First-principles data

Crystal, Symmetry, Case, Functional, Remark, Result
clean m-HfO2(001), -, "surface Hf atom (bonded to 6 O; 0.8 Å below the adsorbate-free surface's top heavy atom) beside intact adsorbed pyridine, coverage 0.95 per nm²", PBEsol ΔSCF on r2SCAN+rVV10 geometries, "its lab check passed, but had no case like this; the surface is metastable, as it has a lower form; a bond of the surface opens; less sure for a transition metal in a compound", Hf 4f7/2 binding energy shift relative to the substrate peak -0.17 eV
SiH2(NHtBu)2 adsorbed on amorphous SiO2 with 4.1 OH per nm², -, "coverage 0.69 per nm², intact", ωB97M-V//r2SCAN+rVV10, "the same calculation in r2SCAN+rVV10 missed its lab check; one small patch, and a learned potential made the glass; the surface is metastable, as it has a lower form", adsorbate binding energy E_b (more negative = stronger binding) -1.26 eV
adsorbed CH3C layer on N-terminated ε-phase TaN(10-11), -, 1.12 nm² cell, r2SCAN+rVV10//rev-vdW-DF2, "not checked against measurements; the surface itself rearranges; at best metastable in rev-vdW-DF2; a forced packing, past saturation", "average formation energy per adsorbate at a coverage of 12.5 nm⁻², relative to gas-phase CH4 and H2 3.07 eV"
polar o-phase of ZrO2 (Pca2₁), -, "(101) film at +1% biaxial strain, single domain, axis 1 the long one and 3 along the polarization as counted from fluorite", DFT (r2SCAN), not checked against measurements, piezoelectric modulus e33 -1.46 C/m2; piezoelectric modulus e31 -2.26 C/m2; piezoelectric modulus e32 -1.86 C/m2; piezoelectric modulus e15 -0.34 C/m2; piezoelectric modulus e24 0.76 C/m2
Si2N2O (disilicon dinitride oxide), No. 36, "substitutional titanium impurity at the silicon site, charge -1, spin 1/2, about C1 symmetry, nucleus: Ti with 1 O at 1.84 Å and 3 N at 1.95 to 1.97 Å, part of the defect and with the most spin", hybrid DFT (HSE06), -, local spin population from Voronoi analysis 0.875 electrons; PAW-sphere s spin population of the atom 0.007 electrons; p-orbital spin population in the atom's PAW sphere 0.008 electrons; integrated d spin density inside the atomic PAW sphere 0.839 electrons
Si (silicon), -, "complex formed by a substitutional boron impurity and lithium in an interstitial position, charge 0, C3v symmetry, local vibrational mode: the highest of 2, mainly a stretch of Si-B", DFT (r2SCAN), -, "harmonic frequency 650 1/cm; harmonic mode frequency ω (64-site supercell, Brillouin zone sampled at one point) 638 1/cm; harmonic vibrational frequency with the defect's ¹¹B replaced by ¹⁰B 676 1/cm; vibrational frequency in the harmonic approximation with lithium-6 rather than lithium-7 in the defect centre 653 1/cm; harmonic vibrational frequency with silicon-30 substituted for silicon-28 at a site 2.09 Å from the defect's boron atom 648 1/cm"
amorphous In-Ga-Zn oxide (In:Ga:Zn = 2:1:1), -, "Zn atom (bonded to 4 O; 2.85 Å from the defect) at an O vacancy holding one H (charge +1; as H on metal; the missing O was bonded to 1 Ga and 2 Zn; nearest metals Ga at 1.9 Å, Zn at 2.0 Å, Zn at 2.8 Å, Zn at 3.0 Å and Zn at 3.3 Å)", LAK on r2SCAN geometries, such values missed their lab check; a learned potential made the glass, zinc-67 quadrupolar coupling C_Q 20.3 MHz
amorphous In-Zn oxide (In:Zn = 1:1), -, "O atom (neighbours Zn at 1.87 Å (which has 4 O), In at 2.08 Å (6 O), In at 2.20 Å (6 O); 2.63 Å from the defect) at an O vacancy (charge +1; the missing O was bonded to 1 In and 3 Zn; nearest metals In at 1.8 Å, Zn at 1.9 Å, Zn at 2.2 Å, Zn at 2.6 Å and Zn at 3.3 Å)", DFT (r2SCAN), a learned potential made the glass; it may ionize in a larger cell; this form is never the stable one in HSE06, integrated s spin density within the atom's PAW sphere 0.005 electrons; p-orbital spin population in the atom's PAW sphere 0.055 electrons